Simulation summary

We ran PET-OMat-S (machine-learned potential) on a (10$\bar{1}$0)-oriented surface of InNiY (P$\bar{6}$2m) (12.7 Å thick film) and found that its surface formation energy is 1.22 J/m^2. When As$_2$MgSn$_2$ (R$\bar{3}$m) is calculated with PBEsol, the calculated bandgap is 0.00 eV. We ran SCAN on a (11$\bar{2}$0)-oriented surface of AgAlSe$_2$ (P3m1) (7.4 Å thick film) (remark: doubtful: it includes the strain energy of another functional's geometry) and found that its surface formation energy is 0.00 J/m^2. We ran HSE06 on a (101)-oriented surface of Al$_3$NbPd$_2$ (P4/mmm) (14.1 Å thick film) and found that its calculated bandgap is 0.00 eV. We ran HSE06 on a neutral Si vacancy in ThCr2Si2-type SrCo2Si2 (I4/mmm) (25-atom cell) and found that its average DOS within approximately ±0.4 eV of the Fermi level is 0.318 states/eV per atom. When a (100)-oriented surface of In$_8$Sr (I4/mmm) (9.8 Å thick film) is calculated with BEEF-vdW (remark: doubtful: the cells may differ in a second way, such as a distortion that only some of them made, so their differences needn't come from the stated change), the electron work function is 4.00 eV. We ran PET-OMAD-S (machine-learned potential) on Mg2InN (P63/mmc) and found that its elastic stiffness constant C$_{44}$ is 12.29 GPa and its ν (Hill average) is 0.291. When a sheet of HNbPo$_2$ (R3m) (3-layer-thick film) is calculated with HISS, the ionization potential is 4.71 eV. We ran r2SCAN on RhSn4 (I41/acd) and found that its formation energy per atom is -0.21 eV/atom. We ran PBEsol on the (11-20) surface of LiBa2AgP2 (P-6m2) (4.4 Å film) and found that its ionization potential is 2.58 eV. We ran rMS-RPBEl on Fe$_4$GeSiZr (Cmmm) (remark: doubtful: it includes the strain energy of another functional's geometry) and found that its formation energy referenced to the P42/mnm phases of ZrFe$_4$Si$_2$ and ZrFe$_4$Ge$_2$ is 0.505 meV per atom. When the (001) surface of Ti2CrCN2 (Immm) (13.3 Å film) is calculated with r2SCAN+rVV10, the total magnetic moment per atom is 0.43 μB/atom. When MoSc$_2$Si$_2$ (P4/mbm) is calculated with HSE06, the average DOS within approximately ±0.2 eV of the Fermi level is 0.378 states/eV per atom. When RuV$_7$ (Im$\bar{3}$m) is calculated with r2SCAN, the a is 5.951 Å. When Ba$_7$Bi$_2$LaSe$_4$ (P1) (large pair separation) is calculated with r2SCAN, the shortest La···La pair distance d$_{min}$ is 5.064 Å. We ran LDA+U on Li$_3$NpO$_4$ (Fmmm) and found that its largest atomic spin magnetic moment is 1.768 μ_B. When a (001)-oriented surface of LaRhSi (P2$_1$3) (6.3 Å thick film) is calculated with r2SCAN+D3(BJ)+SOC, the surface formation energy is 1.63 J/m^2. We ran PBEsol on a (11$\bar{2}$0)-oriented surface of Co$_3$Cu (R$\bar{3}$m) (4.9 Å thick film) (remark: doubtful) and found that its spin polarization ratio near the Fermi energy is -62.56 %. We ran rVV10 on a sheet of SSb$_2$SeTe (C2/m) (3-layer-thick film) and found that its conduction band minimum below the vacuum level is 5.01 eV. We ran MACE-MPA-0 (machine-learned potential) on In$_5$PdY$_3$ (P$\bar{6}$2m) and found that its V/N is 24.6 Å³/atom. We ran r2SCAN on a (100)-oriented surface of As$_2$F$_2$OSr$_2$Ti$_2$ (I4/mmm) (4.0 Å thick film) and found that its ionization potential is 3.25 eV. We ran OFR2 on K$_{Sr}$ (site 3 of 3) in CaFe$_4$O$_{12}$Sr$_3$ (Amm2) (sublattice concentration 1/6) and found that its average DOS within approximately ±0.4 eV of the Fermi level is 0.253 states/eV per atom, its spin polarization ratio near the Fermi energy is -31.00 % and its largest atomic spin magnetic moment is 2.603 μ_B. We ran OFR2 on W substituting for Sc in Heusler ScCu2Ga (Fm-3m) (1 in 8) and found that its average DOS within approximately ±0.4 eV of the Fermi level is 0.311 states/eV per atom. When MgYSc (P4/nmm) is calculated with r2SCAN, the V/N is 26.8 Å³/atom. We ran r2SCAN on Si$_{Ga}$ (11-fold site) in Ga$_5$IrTi (P4/mmm) (20% Si substitution) and found that its average DOS within approximately ±0.4 eV of the Fermi level is 0.430 states/eV per atom. When the (010) surface of Sr2SiO4 (Fddd) (5.1 Å film) is calculated with PBEsol, the conduction band minimum below the vacuum level is 2.30 eV. When Cl$_{S}$ (site 1 of 2) in S$_2$Zr (P6$_3$mc) (sublattice concentration 1/16) is calculated with PBEsol (remark: doubtful), the total magnetization of the cell is 0.287 μ_B and the largest atomic spin magnetic moment is 0.041 μ_B. We ran SOGGA on a (001)-oriented surface of O$_4$WZn$_2$ (C2/c) (4.3 Å thick film) (remark: doubtful: the cells may differ in a second way, such as a distortion that only some of them made, so their differences needn't come from the stated change) and found that its conduction band minimum below the vacuum level is 4.14 eV. When a (11$\bar{2}$0)-oriented surface of CCrMoN (P3m1) (5.6 Å thick film) is calculated with PBEsol, the electron work function is 4.25 eV. When a (110)-oriented surface of Au$_2$CuTi (P4/mmm) (4.2 Å thick film) is calculated with EAM (force field), the surface formation energy is 1.23 J/m^2. We ran HSE06 on Al$_5$Nb$_3$ (P4/mmm) and found that its average DOS within approximately ±0.4 eV of the Fermi level is 0.340 states/eV per atom. When neutral Pd$_{Sc}$ in LaPd$_2$Sc (P4/mmm) (32-atom simulation cell) is calculated with r2SCAN, the mean outward NN displacement Δr around the defect is 0.107 Å and the largest displacement magnitude among host-lattice atoms is 0.463 Å.